{"formula": "Tl2BiAsTe4", "sg": "P2/m", "case": "Si substituting for As, 1 in 4", "xc": "r²SCAN+SOC", "remark": "doubtful: it includes the strain energy of another functional's geometry", "substitution energy [eV]": 0.56}
{"formula": "cubic AuNi4S8", "sg": "#216", "case": "In atom occupying an Au lattice site (In(Au)), substituted fraction x = 1/4", "xc": "TM", "remark": "doubtful: it includes the strain energy of another functional's geometry", "substitution energy [eV]": -0.78}
{"formula": "tetragonal Ni2RhZn3", "sg": "#123", "case": "Pt atom occupying a Ni lattice site (Pt(Ni)), substituted fraction x = 1/8", "xc": "PET-OMat-S (machine-learned potential)", "substitution energy [eV]": -0.58}
{"formula": "cubic LaNi4Sc", "sg": "#216", "case": "Ta atom occupying a Sc lattice site (Ta(Sc)), substituted fraction x = 1/4", "xc": "r²SCAN+rVV10", "substitution energy [eV]": 2.08}
{"formula": "orthorhombic copper(II) metasilicate", "sg": "#51", "case": "As atom occupying an O lattice site (As(O)) (2-fold site), substituted fraction x = 1/24", "xc": "MACE-MPA-0+D3(BJ) (machine-learned potential)", "remark": "not the ground state", "substitution energy [eV]": 5.58}
{"formula": "cubic Ca6IrSr2", "sg": "#225", "case": "Zr atom occupying a Ca lattice site (Zr(Ca)), substituted fraction x = 1/24", "xc": "HSE06", "substitution energy [eV]": 1.16}
{"formula": "MoSi2-type PdTi2", "sg": "#139", "case": "Ga atom occupying a Pd lattice site (Ga(Pd)), substituted fraction x = 1/9", "xc": "r²SCAN+SOC", "substitution energy [eV]": 0.48}
{"formula": "orthorhombic CaCu2O3", "sg": "#59", "case": "Sb atom occupying a Cu lattice site (Sb(Cu)), substituted fraction x = 1/16", "xc": "SevenNet-0 (machine-learned potential)", "substitution energy [eV]": -0.89}
{"formula": "AsP", "sg": "R-3m", "case": "Te substituting for P, 1 in 26", "xc": "r²SCAN+D3(BJ)", "substitution energy [eV]": 1.44}
{"formula": "tetragonal CuMgZr4", "sg": "#123", "case": "Ca atom occupying a Mg lattice site (Ca(Mg)), substituted fraction x = 1/4", "xc": "PBEsol", "substitution energy [eV]": 0.92}
{"formula": "4Hb-tantalum(IV) selenide", "case": "In atom occupying a Ta lattice site (In(Ta)) (site 1 of 2), substituted fraction x = 1/16", "xc": "PET-OMAD-S (machine-learned potential)", "remark": "doubtful: it includes the strain energy of another functional's geometry", "substitution energy [eV]": 2.67}
{"formula": "Mg3CdZn4S8", "sg": "P3m1", "case": "Ag substituting for Mg (site 1 of 3), 1 in 9", "xc": "PBEsol", "substitution energy [eV]": 3.67}
{"formula": "delafossite AgInO2", "sg": "R-3m", "case": "Cr substituting for In, 1 in 7", "xc": "PBEsol", "substitution energy [eV]": -0.75}
{"formula": "tetragonal ordered CdS0.5Se0.5", "sg": "#115", "case": "Br atom occupying a Se lattice site (Br(Se)), substituted fraction x = 1/8", "xc": "r²SCAN", "substitution energy [eV]": 0.71}
{"formula": "trigonal Ca2MgO3", "sg": "#164", "case": "As atom occupying an O lattice site (As(O)) (next to 3 Ca and 3 Mg), substituted fraction x = 1/12", "xc": "HSE06", "substitution energy [eV]": 7.88}
{"formula": "tetragonal Ca2P3Rh7Sc", "sg": "#119", "case": "Ti atom occupying a Ca lattice site (Ti(Ca)), substituted fraction x = 1/4", "xc": "PBEsol", "substitution energy [eV]": 0.65}
{"formula": "trigonal vanadium disilicide", "sg": "#153", "case": "Zn atom occupying a Si lattice site (Zn(Si)), substituted fraction x = 1/18", "xc": "PBEsol", "substitution energy [eV]": 1.14}
{"formula": "Pt3Al", "sg": "P4/mbm", "case": "Sn substituting for Al, 1 in 8", "xc": "PBEsol", "substitution energy [eV]": 1.37}
{"formula": "monoclinic MoN2Ti2Zr", "sg": "#10", "case": "O atom occupying a N lattice site (O(N)) (next to 4 Ti and 2 Zr), substituted fraction x = 1/8", "xc": "HSE06", "substitution energy [eV]": -1.42}
{"formula": "AlB2-type MgB2", "sg": "P6/mmm", "case": "Ni substituting for Mg, 1 in 8", "xc": "r²SCAN", "substitution energy [eV]": 0.77}
{"formula": "ScS", "sg": "P63/mmc", "case": "W substituting for Sc, 1 in 18", "xc": "r²SCAN-L", "remark": "doubtful: it includes the strain energy of another functional's geometry", "substitution energy [eV]": 4.23}
{"formula": "2H-niobium(IV) sulfide", "case": "Ge atom occupying a S lattice site (Ge(S)), substituted fraction x = 1/16", "xc": "SevenNet-l3i5 (machine-learned potential)", "remark": "doubtful: it includes the strain energy of another functional's geometry", "substitution energy [eV]": 1.57}
{"formula": "trigonal AlCo2Si2", "sg": "#164", "case": "As atom occupying a Co lattice site (As(Co)), substituted fraction x = 1/12", "xc": "AM05", "remark": "doubtful: it includes the strain energy of another functional's geometry", "substitution energy [eV]": 3.98}
{"formula": "Lu3Al5O12 garnet", "case": "Hf atom occupying a Lu lattice site (Hf(Lu)), substituted fraction x = 1/12", "xc": "PBEsol", "remark": "doubtful: two programs disagree under PBEsol", "substitution energy [eV]": 2.40}
{"formula": "alpha-elemental bismuth", "case": "substitutional Ge atom (Ge(Bi)), substituted fraction x = 1/32", "xc": "AM05", "remark": "doubtful: it includes the strain energy of another functional's geometry", "substitution energy [eV]": 0.70}
{"formula": "monoclinic molybdenum diarsenide", "sg": "#12", "case": "Se atom occupying a Mo lattice site (Se(Mo)), substituted fraction x = 1/12", "xc": "r²SCAN+rVV10", "substitution energy [eV]": 3.47}
{"formula": "hexagonal C2SiV3", "sg": "#194", "case": "Al atom occupying a Si lattice site (Al(Si)), substituted fraction x = 1/8", "xc": "HSE06", "remark": "doubtful: it includes the strain energy of another functional's geometry", "substitution energy [eV]": -0.37}
{"formula": "tetragonal GeIn2MgN4", "sg": "#121", "case": "Zn atom occupying a Mg lattice site (Zn(Mg)), substituted fraction x = 1/4", "xc": "r²SCAN", "substitution energy [eV]": 1.66}
{"formula": "cubic AlCu2Ti", "sg": "#225", "case": "Ta atom occupying a Cu lattice site (Ta(Cu)), substituted fraction x = 1/16", "xc": "HSE06", "remark": "doubtful: it includes the strain energy of another functional's geometry", "substitution energy [eV]": 1.37}
{"formula": "rhombohedral Hf4MgSe8", "sg": "#166", "case": "Zr atom occupying a Hf lattice site (Zr(Hf)) (site 1 of 2), substituted fraction x = 1/8", "xc": "r²SCAN", "substitution energy [eV]": -0.34}
{"formula": "Sc4Co3Zn", "sg": "P4/mmm", "case": "Cu substituting for Zn, 1 in 4", "xc": "PBEsol", "substitution energy [eV]": 0.19}
{"formula": "trigonal ordered W0.5Mo0.5SSe", "sg": "#156", "case": "As atom occupying a Se lattice site (As(Se)) (next to 3 Mo), substituted fraction x = 1/8", "xc": "rev-vdW-DF2", "substitution energy [eV]": 1.42}